DFT results

rocksalt YN; r²SCAN, averaged at 300 K; average hole effective mass: 0.50 m0
Tl2PtAs2S6 (space group P-3); r²SCAN, averaged at 300 K; average hole effective mass: 1.84 m0